Computed values

1T-HfS2 (space group P-3m1), Si at an interstitial site, atoms exchanged with reservoirs of the pure elements | r2SCAN+rVV10 with HSE06 band edges (remark: a lower state may be missing; the guest may have taken a host atom's site; not checked against measurements) | midgap formation energy: 0.54 eV | energetically most favorable charge state, Fermi level halfway between VBM and CBM: 2 e
GaInZnO4 (space group R3m), Sc dopant on an In site, atoms exchanged with reservoirs of the pure elements | hybrid DFT (HSE06) (remark: a hybrid suits this metal reservoir poorly; not checked against measurements) | midgap formation energy: -5.01 eV | energetically most favorable charge state, Fermi level halfway between VBM and CBM: 0.00 e | defect formation energy of the 0 charge state for EF at the valence band edge: -5.01 eV
trigonal Te, Al at an interstitial site, atoms exchanged with reservoirs of the pure elements | rev-vdW-DF2 with HSE06 band edges (remark: an unsure finite-size correction; a lower state may be missing; not checked against measurements) | midgap formation energy: 0.63 eV | energetically most favorable charge state, Fermi level halfway between VBM and CBM: 2 e
4H-SiC, Mg dopant on a Si site, site 2a, first shell 4 × C at 1.88 Å on average, μi = μi(elemental) | hybrid DFT (HSE06) (remark: a lower state may be missing; not checked against measurements) | midgap formation energy: 3.74 eV | energetically most favorable charge state, Fermi level halfway between VBM and CBM: -2 e | defect formation energy of the 0 charge state for EF at the valence band edge: 4.98 eV | defect formation energy of the -1 charge state for EF at the valence band edge: 5.68 eV | defect formation energy of the -2 charge state for EF at the valence band edge: 6.88 eV